optB88-vdW//rev-vdW-DF2 run on cleavage reaction CH3C(C)C(C)CH3(a) → 2 CH3CC(a) at the Ru/Si-terminated RuSi(110) surface (structure type CsCl) (remark: not checked against measurements) finished: energy change of the surface reaction, each species adsorbed on its own = 0.97 eV
optB88-vdW//rev-vdW-DF2 run on surface reaction Al(N(CH3)2)2(ads) + RuCl2(CO)3(ads) → Al(N(CH3)2)2Cl(ads) + RuCl(CO)3(ads) on Al-terminated RuAl(100) (remark: this method puts whole depositions too far uphill) finished: energy change of the surface reaction, each species adsorbed on its own = -1.24 eV
rev-vdW-DF2 run on the reaction AlF2I* → AlF2* + I* on Al/Ni-terminated NiAl(110) (remark: this method puts whole depositions too far uphill; a bond is so stretched that an adsorbate may be little more than its pieces) finished: energy change of the surface reaction, each species adsorbed on its own = -0.07 eV
r²SCAN+rVV10//rev-vdW-DF2 run on the reaction N2H4* → NH2NH* + H* on Ru(0001) precovered with 1.9 acac per nm², 1.59 nm² cell, acac: acetylacetonate (remark: not checked against measurements) finished: energy change of the surface reaction, each species adsorbed on its own = 0.08 eV
HSE06-D3(BJ)//r²SCAN+rVV10 run on amorphous HfO2 with 6.7 OH per nm², reaction [C6H6N]* + MoO2Cl2 → Cl* + [C6H6N]MoO2Cl at a full inhibitor layer of aniline (bound by aniline + OH* → C6H6N* + H2O; 4.2 per nm²), 1.19 nm² cell (remark: not checked against measurements; in the adsorbed product the ligand only bridges to the surface; one patch of a glass that a learned potential made) finished: ΔE, separated reactants → adsorbed products = 0.01 eV
rev-vdW-DF2//r²SCAN+rVV10 run on bare Mo(110), reaction MoOF4 → MoOF3* + F* at a full inhibitor layer of (dimethylamino)trimethylsilane (bound by SiMe3(NMe2) → SiC5H14N* + ½ H2; 2.0 per nm²), less one molecule per cell,, 1.54 nm² cell (remark: not checked against measurements) finished: ΔE, separated reactants → adsorbed products = -4.03 eV
optB88-vdW//r²SCAN+rVV10 run on a-Al2O3 slab with 7.2 surface OH per nm², reaction O-H* + SiHCl3 → O-SiHCl2* + HCl, 1.11 nm² of surface per supercell (remark: not checked against measurements; one patch of a glass that a learned potential made; other bonds change too; the slab has a lower form) finished: ΔE, separated reactants → adsorbed products = -1.48 eV, overall reaction energy, separated reactants to separated products = -1.03 eV, byproduct desorption energy, E_des = 0.46 eV
r²SCAN+rVV10//rev-vdW-DF2 run on reaction Mo((CH3)3CN)* → Mo(CH3C(CH2)(CH3)N)* + H* on Si-terminated Mo5Si3(110) (remark: this method puts whole depositions too far uphill) finished: energy change of the surface reaction, each species adsorbed on its own = 0.09 eV
r²SCAN+rVV10 run on amorphous Si3N4 with 4.3 NH2 and 4.3 NH per nm², reaction N-H* + SiH2I2 → N-SiH2I* + HI, 1.16 nm² cell (remark: not checked against measurements; its edge-sharing tetrahedra may be unusually reactive; one patch of a glass that a learned potential made; the adsorbed by-product has given its proton to another atom; the slab has a lower form) finished: ΔE, separated reactants → adsorbed products = -1.51 eV, byproduct desorption energy, E_des = 1.24 eV
r²SCAN+rVV10//rev-vdW-DF2 run on reaction Ti(CH3CH(CH3)O)* → Ti* + CH3CH(CH3)O* on Si-terminated C54-TiSi2(111) (remark: this method puts whole depositions too far uphill) finished: energy change of the surface reaction, each species adsorbed on its own = 0.85 eV
rev-vdW-DF2 run on surface reaction CHNH* → HCN* + H* on the Si-terminated MnP-type RhSi(011) surface (axes b < a < c) (remark: not checked against measurements) finished: energy change of the surface reaction, each species adsorbed on its own = 0.60 eV
r²SCAN+rVV10//rev-vdW-DF2 run on process Ti(NH3)Br2(a) → Ti(HBr)(NH2)Br(a) at the N/Ti-terminated TiN(100) surface (remark: this method puts whole depositions too far uphill) finished: energy change of the surface reaction, each species adsorbed on its own = 1.50 eV
HSE06-D3(BJ)//r²SCAN+rVV10 run on otherwise clean germanium(001)-2×1 with one antimony atom bonded to the first atom as its dimer partner, reaction H* + H* → H2(g) (recombinative desorption) at neighbouring atoms of two dimers in one row (Ge-H and Ge-H), slab model with a 2.56 nm² lateral cell (remark: not checked against measurements) finished: energy of reaction to the separated products = 1.29 eV, reaction energy ΔE before by-product desorption, products adsorbed = 1.20 eV, E_des (product) = 0.09 eV
r²SCAN+rVV10//rev-vdW-DF2 run on the reaction Co(CH3NC(CH3)NCH2)* → Co* + CH3NC(CH3)NCH2* on Co/Si-terminated CoSi(100) precovered with 6.8 SiCl per nm², 1.17 nm² cell (remark: this method puts whole depositions too far uphill; the energy of spin polarization is rev-vdW-DF2's; the layer rearranges into a higher form than its reference, and a lower one may exist; an adsorbed state may be short-lived; the layer has a lower arrangement that the search missed; the slab's lower magnetic state isn't used) finished: energy change of the surface reaction, each species adsorbed on its own = -0.48 eV
r²SCAN+rVV10//rev-vdW-DF2 run on reaction Ti(N(CH3)2)2Cl2* + H* → Ti(N(CH3)2)Cl2* + HN(CH3)2* on Al-terminated Al3Ti(110) (remark: this method puts whole depositions too far uphill) finished: energy change of the surface reaction, each species adsorbed on its own = -0.02 eV
PBE0-D3(BJ) on r²SCAN+rVV10 geometries run on amorphous SiO2 of ordinary density, built by bond switching, reaction Si-O + NH3 → Si-NH2 + H-O of one molecule with one Si-O bond, at one 1.61 Å bond picked as typical, with the attacked Si bonded to 4 O, and the leaving O to 2 Si at an angle of 146° to the bond (remark: the same calculation in r2SCAN+rVV10 missed its lab check on reaction energies; the glass is a bond-switching model; other bonds change too) finished: overall reaction energy from the free gas molecule and guest-free glass to the product (negative if downhill) = 0.91 eV
PBE0-D3(BJ) on r²SCAN+rVV10 geometries run on amorphous SiBCN (hydrogen content 8 at.%, cell composition Si28B24N54C8H10), reaction B-C + H2 → B-H + H-C of one molecule with one B-C bond, at one 1.55 Å bond taken as typical, where the attacked boron bonds to 2 N and 1 C and the departing carbon to 2 B and 2 Si, making angles of 99°, 111° and 118° with the bond (remark: the same calculation in r2SCAN+rVV10 missed its lab check on reaction energies; the glass is a bond-switching model; this glass's gap and easiest reactions may be those of defects) finished: overall reaction energy from the free gas molecule and guest-free glass to the product (negative if downhill) = 1.10 eV
HSE06-D3(BJ)//r²SCAN+rVV10 run on otherwise unpassivated Si(001)-(2×1), reaction PH2* → PH* + H* (decomposition of an adsorbed fragment; the group's H moves to a surface Si atom that is two bonds from its site, and its P atom bonds to a surface Si atom that is two bonds from its site) at the two atoms of one dimer (Ge-PH2 and Ge-H), slab model with a 2.36 nm² lateral cell (remark: not checked against measurements; a bare dimer is flat rather than buckled in some state) finished: E_rxn = -0.30 eV, reaction energy to the product, at the best site found = -0.59 eV
r²SCAN+rVV10//rev-vdW-DF2 run on reaction of adsorbed Ta(NH)Br4 with adsorbed H to form adsorbed Ta(NH)Br3 and HBr on the N-terminated (10-11) surface of ε-TaN (remark: this method puts whole depositions too far uphill) finished: energy change of the surface reaction, each species adsorbed on its own = 1.80 eV
r²SCAN+rVV10//rev-vdW-DF2 run on fragmentation of adsorbed Al(CH3)3Br into Al(CH3)2Br and CH3 adspecies on Al-terminated Al3Ta(110) (remark: this method puts whole depositions too far uphill) finished: energy change of the surface reaction, each species adsorbed on its own = -0.73 eV
optB88-vdW//rev-vdW-DF2 run on AlH(CH3)2I* + ScI2* → Al(CH3)2I* + ScHI2* step on the (111) surface of Al3Sc with mixed Al/Sc termination (remark: this method puts whole depositions too far uphill) finished: energy change of the surface reaction, each species adsorbed on its own = -0.17 eV
rev-vdW-DF2 run on reaction Co(EtCp)* → Co(cyclo[C(CHCH3)CHCHCHCH])* + H* on Co(0001) (remark: this method puts whole depositions too far uphill) finished: energy change of the surface reaction, each species adsorbed on its own = 0.13 eV
rev-vdW-DF2 run on the reaction CF3C(O)O* → CF3CO* + O* on Ir(211) (remark: not checked against measurements) finished: energy change of the surface reaction, each species adsorbed on its own = -0.18 eV
rev-vdW-DF2 run on I loss from SiI3N(C(CH3)(NCH3))(CH3)* to give SiI2N(C(CH3)(NCH3))(CH3)* + I* on the Ni-terminated (100) facet of δ-Ni2Si (axis order b < a < c) (remark: not checked against measurements; a lower, chelated state may have been missed) finished: energy change of the surface reaction, each species adsorbed on its own = -2.13 eV
rev-vdW-DF2 run on Ti(CH3)Cl3(ads) → Ti(CH3)Cl2(ads) + Cl(ads) on Al-terminated γ-TiAl(110) (remark: this method puts whole depositions too far uphill) finished: energy change of the surface reaction, each species adsorbed on its own = 0.48 eV
rev-vdW-DF2 run on the reaction BH2OC(CH3)(CHC(CH3)(O))* → acac* + BH2* on Rh(211), acac: acetylacetonate (remark: not checked against measurements) finished: energy change of the surface reaction, each species adsorbed on its own = 0.04 eV
RPBE//rev-vdW-DF2 run on reaction Al(CH3CH(CH2)CH3)2(EtCp)* → Al(CH3CH(CH2)CH3)2* + (EtCp)* on Al/Co-terminated CoAl(110) (remark: this method puts whole depositions too far uphill; the program warned about an electronic state) finished: energy change of the surface reaction, each species adsorbed on its own = -0.35 eV
optB88-vdW//rev-vdW-DF2 run on the reaction cyclo[CH(SiCl)CHCHCHCH]* → (Cp)* + SiCl* on Co/Si-terminated CoSi2(110) (remark: not checked against measurements) finished: energy change of the surface reaction, each species adsorbed on its own = -0.24 eV
optB88-vdW//r²SCAN+rVV10 run on Cu(111) (clean surface), reaction [C4H10O3P]* + HfCp(NMe2)3 → NMe2* + [C4H10O3P]Hf(C5H5)(NMe2)2* (HfCp(NMe2)3 = (cyclopentadienyl)tris(dimethylamido)hafnium) at a full inhibitor layer of butylphosphonic acid (bound by BuPO3H2 → PC4H10O3* + ½ H2; 5.4 per nm²), 1.48 nm² of surface per supercell (remark: not checked against measurements; a product has no bond to the surface, and might desorb; a surface atom is drawn up, over an unknown barrier) finished: ΔE, separated reactants → adsorbed products = -0.18 eV
rev-vdW-DF2 run on SiBrCH3(ads) → SiCH3(ads) + Br(ads) on hexagonal MoSi2(10-11) (Si termination) (remark: not checked against measurements; the surface itself rearranges) finished: energy change of the surface reaction, each species adsorbed on its own = -0.55 eV
RPBE//r²SCAN+rVV10 run on Si(100)-(2×1), with one Cl on each dimer atom, etch step (*Si)2SiCl2 → the surface without it + SiCl2(g) (SiCl2 leaving; once the site has reacted with 1 Cl2), 1.18 nm² cell (remark: r2SCAN+rVV10 missed its lab check on desorption; includes the strain of a crowded layer) finished: E_rxn to the isolated products = -0.36 eV, reaction energy of the product desorption step = -0.27 eV
RPBE//rev-vdW-DF2 run on the reaction SiFI* → SiI* + F* on Si-terminated NbSi2(10-12) (remark: not checked against measurements; a pose with a barely broken bond is lower) finished: energy change of the surface reaction, each species adsorbed on its own = -0.42 eV